Simulation summary

[rSCAN] BaSe₂S (space group P-42₁m), -3% axial strain in the [100] direction: strain-induced change in total energy = 2.592 meV per atom, axial stress under uniaxial loading (tensile positive) = -0.995 GPa